Simulation summary

Task: estimate the r²SCAN-D4/SMD//B3LYP-D4 with no outer waters result for the aqueous conversion of [Ce(C2H4NO2)2(H2O)5]⁺ (tricapped trigonal prismatic, doublet, ligand bound by 2 amine N and 2 carboxyl O) to [Ce(C2H4NO2)2(H2O)6]⁺ (capped square antiprismatic, doublet, ligand bound by 1 amine N and 2 carboxyl O) (balanced by liquid water; ligand, in any protonation state: glycinate) (remark: not checked against measurements; Ce's f orbital was held fixed, which can move it by several kJ/mol).
Answer: standard ΔG at 25 °C -0.7 kJ/mol

Task: estimate the ωB97M-V/SMD//B3LYP-D4 with 12 explicit outer waters and a learned potential's vibrations result for the aqueous conversion of [Ba(H2PO4)(H2O)8]⁺ (capped square antiprismatic, singlet, ligand bound by 1 phosphoryl O, protonated at phosphoryl O ×2) to [Ba(H2PO4)(H2O)8]⁺ (tricapped trigonal prismatic, singlet, ligand bound by 1 phosphoryl OH, protonated at coordinated phosphoryl O and phosphoryl O) (ligand, in any protonation state: phosphate) (remark: not checked against measurements; unsure by about 10 kJ/mol).
Answer: standard ΔG at 25 °C 14.0 kJ/mol

Q: What does ωB97M-V/SMD//B3LYP-D4 with 12 explicit outer waters and a learned potential's vibrations give for the aqueous conversion of [CdCl3(H2O)3]⁻ (octahedral, singlet) to [CdCl3(H2O)]⁻ (tetrahedral, singlet) (mass-balanced with liquid-phase water) (remark: not checked against measurements; unsure by about 10 kJ/mol)?
A: The standard ΔG at 25 °C is 8.0 kJ/mol.

Q: What does ωB97M-V/SMD//B3LYP-D4 with no outer waters give for the aqueous conversion of [Ru(C3H2O4)(H2O)4]⁺ (octahedral, doublet, ligand bound by 2 carboxyl O) to [Ru(C3H3O4)(OH)(H2O)4]⁺ (octahedral, doublet, ligand bound by 1 carboxyl O, protonated at carboxyl O) (balanced by liquid water; ligand, in any protonation state: malonate) (remark: not checked against measurements)?
A: The standard ΔG at 25 °C is 10.4 kJ/mol.

Task: estimate the r²SCAN-D4/SMD//B3LYP-D4 with no outer waters result for the aqueous conversion of [TeF(OH)3(H2O)] (distorted square pyramidal, singlet) to [TeF(OH)3(H2O)2] (octahedral, singlet) (mass-balanced with liquid-phase water) (remark: not checked against measurements).
Answer: standard ΔG at 25 °C 14.2 kJ/mol

Task: estimate the PBE0-D3(BJ)/SMD//B3LYP-D4 with no outer waters result for the aqueous conversion of [Cu(C2H3N3)(H2O)2]⁺ (distorted T-shaped, singlet, ligand bound by 1 ring N, protonated at ring N) to [Cu(C2H3N3)(H2O)]⁺ (linear, singlet, ligand bound by 1 ring N, protonated at ring N) (balanced by liquid water; ligand, in any protonation state: 1,2,4-triazole) (remark: not checked against measurements).
Answer: standard ΔG at 25 °C -2.9 kJ/mol

Q: What does LC-ωPBE-D3(BJ)/SMD//B3LYP-D4 with no outer waters give for the aqueous conversion of [MoO2(C2O4)(H2O)2] (distorted octahedral, singlet, ligand bound by 2 carboxyl O) to [MoO2(C2HO4)(OH)(H2O)] (octahedral, singlet, ligand bound by 2 carboxyl O, protonated at carboxyl O) (balanced by liquid water; ligand, in any protonation state: oxalate) (remark: not checked against measurements)?
A: The standard ΔG at 25 °C is -7.3 kJ/mol.

Q: What does PBE0-D3(BJ)/SMD//B3LYP-D4 with no outer waters give for the aqueous conversion of [Ni(C3H4N2)(OH)(H2O)4]⁺ (octahedral, triplet, ligand bound by 1 ring N, protonated at ring N) to [Ni(C3H3N2)(H2O)5]⁺ (octahedral, triplet, ligand bound by 1 ring N) (balanced by liquid water; ligand, in any protonation state: pyrazole) (remark: not checked against measurements)?
A: The standard ΔG at 25 °C is -3.7 kJ/mol.

Task: estimate the ωB97M-V/SMD//B3LYP-D4 with no outer waters result for the aqueous conversion of [Si(C6H6O7)(OH)3]⁻ (trigonal bipyramidal, singlet, ligand bound by 1 alcohol O and 1 carboxyl O, protonated at carboxyl O ×2) to [Si(C6H5O7)(OH)2]⁻ (square pyramidal, singlet, ligand bound by 1 alcohol O and 2 carboxyl O, protonated at carboxyl O) (balanced by liquid water; ligand, in any protonation state: citrate) (remark: not checked against measurements).
Answer: standard ΔG at 25 °C 10.5 kJ/mol

Task: estimate the ωB97M-V/SMD//B3LYP-D4 with 12 explicit outer waters and a learned potential's vibrations result for the aqueous conversion of [Hf(O2)(OH)3(H2O)2]⁻ (pentagonal bipyramidal, singlet, ligand bound by 2 O) to [Hf(HO2)(OH)4(H2O)]⁻ (octahedral, singlet, ligand bound by 1 O, protonated at O) (balanced by liquid water; ligand, in any protonation state: peroxide) (remark: not checked against measurements; unsure by about 10 kJ/mol).
Answer: standard ΔG at 25 °C 23.0 kJ/mol

Task: estimate the LC-ωPBE-D3(BJ)/SMD//B3LYP-D4 with no outer waters result for the aqueous conversion of [Co(C5H7O2)(H2O)4]²⁺ (octahedral, quintet, ligand bound by 2 carbonyl O) to [Co(C5H7O2)(H2O)4]²⁺ (octahedral, singlet, ligand bound by 2 carbonyl O) (ligand, in any protonation state: acetylacetonate) (remark: not checked against measurements; a ligand is largely a radical, so the oxidation state is only formal).
Answer: standard ΔG at 25 °C 32.7 kJ/mol

Q: What does PBE0-D3(BJ)/SMD//B3LYP-D4 with no outer waters give for the aqueous conversion of [Ce(O2)(H2O)6]²⁺ (distorted dodecahedral, singlet, ligand bound by 2 O) to [Ce(O2)(H2O)5]²⁺ (pentagonal bipyramidal, singlet, ligand bound by 2 O) (balanced by liquid water; ligand, in any protonation state: peroxide) (remark: not checked against measurements; a structure keeps a stray imaginary mode)?
A: The standard ΔG at 25 °C is 9.2 kJ/mol.

Task: estimate the ωB97M-V/SMD//B3LYP-D4 with no outer waters result for the aqueous conversion of [As(HPO4)(OH)4]⁻ (trigonal bipyramidal, singlet, ligand bound by 1 phosphoryl O, protonated at phosphoryl O) to [AsO(H2PO4)(OH)3]⁻ (trigonal bipyramidal, singlet, ligand bound by 1 phosphoryl O, protonated at phosphoryl O ×2) (balanced by liquid water; ligand, in any protonation state: phosphate) (remark: not checked against measurements).
Answer: standard ΔG at 25 °C 9.5 kJ/mol

Q: What does PBE0-D3(BJ)/SMD//B3LYP-D4 with no outer waters give for the aqueous conversion of [Mn(NH3)3(H2O)3]²⁺ (octahedral, sextet) to [Mn(NH3)3(H2O)]²⁺ (tetrahedral, sextet) (balanced by liquid water) (remark: not checked against measurements)?
A: The standard ΔG at 25 °C is 12.9 kJ/mol.

Task: estimate the PBE0-D3(BJ)/SMD//B3LYP-D4 with no outer waters result for the aqueous conversion of [Cu(HO2)(OH)(H2O)3] (square pyramidal, doublet, ligand bound by 1 O, protonated at O) to [Cu(HO2)(OH)(H2O)2] (square planar, doublet, ligand bound by 1 O, protonated at O) (balanced by liquid water; ligand, in any protonation state: peroxide) (remark: not checked against measurements).
Answer: standard ΔG at 25 °C -2.5 kJ/mol

Q: What does ωB97M-V/SMD//B3LYP-D4 with no outer waters give for the aqueous conversion of [Ti(C5H7O2)(OH)(H2O)3]²⁺ (octahedral, singlet, ligand bound by 2 carbonyl O) to [Ti(C5H7O2)(OH)(H2O)4]²⁺ (pentagonal bipyramidal, singlet, ligand bound by 2 carbonyl O) (balanced by liquid water; ligand, in any protonation state: acetylacetonate) (remark: not checked against measurements)?
A: The standard ΔG at 25 °C is 26.8 kJ/mol.

Task: estimate the LC-ωPBE-D3(BJ)/SMD//B3LYP-D4 with no outer waters result for the aqueous conversion of [Zn(CH3S)(H2O)4]⁺ (distorted trigonal bipyramidal, singlet, ligand bound by 1 thiol S) to [Zn(CH3S)(H2O)5]⁺ (octahedral, singlet, ligand bound by 1 thiol S) (balanced by liquid water; ligand, in any protonation state: methanethiolate) (remark: not checked against measurements).
Answer: standard ΔG at 25 °C 12.4 kJ/mol

Task: estimate the PBE0-D3(BJ)/SMD//B3LYP-D4 with no outer waters result for the aqueous conversion of [Pb(NO3)2(H2O)2] (roughly pentagonal pyramidal, singlet, ligand bound by 4 O) to [Pb(NO3)2(H2O)4] (pentagonal pyramidal, singlet, ligand bound by 2 O) (balanced by liquid water; ligand, in any protonation state: nitrate) (remark: not checked against measurements; a structure keeps a stray imaginary mode).
Answer: standard ΔG at 25 °C 15.8 kJ/mol

Q: What does PBE0-D3(BJ)/SMD//B3LYP-D4 with no outer waters give for the aqueous conversion of [Pb(C3H4N2)(OH)(H2O)2]⁺ (seesaw, singlet, ligand bound by 1 ring N, protonated at ring N) to [Pb(C3H4N2)(OH)]⁺ (bent, singlet, ligand bound by 1 ring N, protonated at ring N) (balanced by liquid water; ligand, in any protonation state: imidazole) (remark: not checked against measurements)?
A: The standard ΔG at 25 °C is 2.6 kJ/mol.

Q: What does ωB97M-V/SMD//B3LYP-D4 with no outer waters give for the aqueous conversion of [Fe(C2H4NO2)(OH)(H2O)3]⁺ (octahedral, sextet, ligand bound by 1 amine N and 1 carboxyl O) to [Fe(C2H4NO2)(OH)(H2O)2]⁺ (square pyramidal, sextet, ligand bound by 1 amine N and 1 carboxyl O) (balanced by liquid water; ligand, in any protonation state: glycinate) (remark: not checked against measurements)?
A: The standard ΔG at 25 °C is 17.4 kJ/mol.

Task: estimate the LC-ωPBE-D3(BJ)/SMD//B3LYP-D4 with no outer waters result for the aqueous conversion of [BiCl(H2O)7]²⁺ (dodecahedral, singlet) to [BiCl(H2O)6]²⁺ (pentagonal bipyramidal, singlet) (mass-balanced with liquid-phase water) (remark: not checked against measurements).
Answer: standard ΔG at 25 °C 8.1 kJ/mol

Task: estimate the r²SCAN-D4/SMD//B3LYP-D4 with no outer waters result for the aqueous conversion of [CrF2(OH)3(H2O)]²⁻ (octahedral, quartet) to [CrF2(OH)3]²⁻ (square pyramidal, quartet) (mass-balanced with liquid-phase water) (remark: not checked against measurements).
Answer: standard ΔG at 25 °C 17.5 kJ/mol

Q: What does LC-ωPBE-D3(BJ)/SMD//B3LYP-D4 with no outer waters give for the aqueous conversion of [Cu(C4H4O6)(H2O)2]⁻ (roughly seesaw, singlet, ligand bound by 2 alcohol OH, protonated at coordinated alcohol O ×2) to [Cu(C4H4O6)(H2O)2]⁻ (seesaw, singlet, ligand bound by 1 alcohol OH and 1 carboxyl O, protonated at alcohol O and coordinated alcohol O) (ligand, in any protonation state: L-tartrate) (remark: not checked against measurements)?
A: The standard ΔG at 25 °C is -2.6 kJ/mol.

Task: estimate the PBE0-D3(BJ)/SMD//B3LYP-D4 with no outer waters result for the aqueous conversion of [La(HO2)(H2O)7]²⁺ (distorted capped square antiprismatic, singlet, ligand bound by 1 O and 1 OH, protonated at coordinated O) to [La(HO2)(H2O)6]²⁺ (dodecahedral, singlet, ligand bound by 1 O and 1 OH, protonated at coordinated O) (balanced by liquid water; ligand, in any protonation state: peroxide) (remark: not checked against measurements).
Answer: standard ΔG at 25 °C -3.3 kJ/mol

Task: estimate the ωB97M-V/SMD//B3LYP-D4 with no outer waters result for the aqueous conversion of [Cu(C3H2O4)(OH)(H2O)2]⁻ (square pyramidal, doublet, ligand bound by 2 carboxyl O) to [Cu(C3H2O4)(OH)(H2O)3]⁻ (square pyramidal, doublet, ligand bound by 1 carboxyl O) (balanced by liquid water; ligand, in any protonation state: malonate) (remark: not checked against measurements).
Answer: standard ΔG at 25 °C 29.4 kJ/mol

Task: estimate the PBE0-D3(BJ)/SMD//B3LYP-D4 with no outer waters result for the aqueous conversion of [CrF4(OH)(H2O)]²⁻ (octahedral, quartet) to [CrF4(OH)]²⁻ (square pyramidal, quartet) (balanced by liquid water) (remark: not checked against measurements).
Answer: standard ΔG at 25 °C 16.3 kJ/mol

Task: estimate the ωB97M-V/SMD//B3LYP-D4 with 12 explicit outer waters and a learned potential's vibrations result for the aqueous conversion of [ScF3(H2O)3] (octahedral, singlet) to [ScF3(H2O)4] (capped trigonal prismatic, singlet) (balanced by liquid water) (remark: not checked against measurements; unsure by about 10 kJ/mol).
Answer: standard ΔG at 25 °C 46.0 kJ/mol

Task: estimate the PBE0-D3(BJ)/SMD//B3LYP-D4 with no outer waters result for the aqueous conversion of [Ga(C4H3O6)(H2O)3] (octahedral, singlet, ligand bound by 1 alcohol O and 2 carboxyl O, protonated at alcohol O) to [Ga(C4H4O6)(OH)(H2O)3] (octahedral, singlet, ligand bound by 1 alcohol O and 1 carboxyl O, protonated at alcohol O and carboxyl O) (balanced by liquid water; ligand, in any protonation state: L-tartrate) (remark: not checked against measurements).
Answer: standard ΔG at 25 °C 6.4 kJ/mol

Q: What does r²SCAN-D4/SMD//B3LYP-D4 with no outer waters give for the aqueous conversion of [Zn(C2H3O2)2(H2O)4] (octahedral, singlet, ligand bound by 2 carboxyl O) to [Zn(C2H3O2)2(H2O)3] (octahedral, singlet, ligand bound by 3 carboxyl O) (balanced by liquid water; ligand, in any protonation state: acetate) (remark: not checked against measurements)?
A: The standard ΔG at 25 °C is -3.3 kJ/mol.

Q: What does PBE0-D3(BJ)/SMD//B3LYP-D4 with no outer waters give for the aqueous conversion of [Ru(C2H4NO2)(H2O)4]⁺ (octahedral, singlet, ligand bound by 1 amine N and 1 carboxyl O) to [Ru(C2H4NO2)(H2O)5]⁺ (octahedral, singlet, ligand bound by 1 amine N) (balanced by liquid water; ligand, in any protonation state: glycinate) (remark: not checked against measurements)?
A: The standard ΔG at 25 °C is 36.9 kJ/mol.

Q: What does ωB97M-V/SMD//B3LYP-D4 with 12 explicit outer waters and a learned potential's vibrations give for the aqueous conversion of [RuO2(OH)(H2O)2]⁺ (trigonal bipyramidal, singlet) to [RuO2(OH)(H2O)2]⁺ (trigonal bipyramidal, triplet) (remark: not checked against measurements; unsure by about 10 kJ/mol; a closed shell was kept, though an open one is lower)?
A: The standard ΔG at 25 °C is 1.0 kJ/mol.

Task: estimate the r²SCAN-D4/SMD//B3LYP-D4 with no outer waters result for the aqueous conversion of [Hf(C2O4)(H2O)6]²⁺ (square antiprismatic, singlet, ligand bound by 2 carboxyl O) to [Hf(C2O4)(H2O)5]²⁺ (capped trigonal prismatic, singlet, ligand bound by 2 carboxyl O) (balanced by liquid water; ligand, in any protonation state: oxalate) (remark: not checked against measurements).
Answer: standard ΔG at 25 °C 12.5 kJ/mol